{"formula": "Ni4Ru3Al", "sg": "Pmmm, no. 47", "case": "-1.5% (001) biaxial strain", "xc": "r²SCAN", "longest Al–neighbour distance in the first coordination sphere [Å]": 2.589, "lattice strain Δd/d_0 of the (001) planes [%]": 1.782}
{"formula": "Cr3Al2B2", "sg": "Cmmm, no. 65", "case": "+1% (001) biaxial strain", "xc": "r²SCAN", "remark": "not the ground state", "longest Al–neighbour distance in the first coordination sphere [Å]": 2.275, "lattice strain Δd/d_0 of the (001) planes [%]": -0.538}
{"formula": "Ca2Au2Ga3Al", "sg": "Cm, no. 8", "case": "uniaxial [100] strain of +2.4%", "xc": "r²SCAN", "longest Al–neighbour distance in the first coordination sphere [Å]": 2.889, "strain averaged over the two transverse directions [%]": -0.422}
{"formula": "Co5PdAl6", "sg": "Cmmm, no. 65", "case": "uniaxial [010] strain of +0.5%", "xc": "PBEsol", "longest Al–neighbour distance in the first coordination sphere [Å]": 3.010, "strain averaged over the two transverse directions [%]": -0.178}
{"formula": "Ta3WAl12", "sg": "Immm, no. 71", "xc": "r²SCAN", "longest Al–neighbour distance in the first coordination sphere [Å]": 2.861}
{"formula": "Fe14AlSn", "sg": "Cmmm, no. 65", "case": "+2% (010) biaxial strain", "xc": "PBEsol", "longest Al–neighbour distance in the first coordination sphere [Å]": 2.967, "lattice strain Δd/d_0 of the (010) planes [%]": -1.373}
{"formula": "Ca2Pt2Al", "sg": "Immm, no. 71", "case": "uniaxial [001] strain of -1.5%", "xc": "r²SCAN", "longest Al–neighbour distance in the first coordination sphere [Å]": 2.527, "strain averaged over the two transverse directions [%]": 0.325}
{"formula": "Ti5Ni3Pd3Al", "sg": "Imm2, no. 44", "case": "under 3 GPa pressure", "xc": "r²SCAN", "longest Al–neighbour distance in the first coordination sphere [Å]": 2.566, "relative volume change [%]": -1.779}